## the second intermediate in the aqueous cleavage of the Ge-Si bond of Ge(SiH3)(OH)2-SiH3 (a cluster model of SiGe) by water (helped by ethylenediamine), 3 further explicit waters, etchant at 1 mol/L, associative path; at this point: with the bond broken and a new group on the center
ωB97M-V/SMD//B3LYP-D4 results
intrinsic atomic orbital charge on the central Ge: 1.30 e
intrinsic atomic orbital charge on the leaving Si: -0.28 e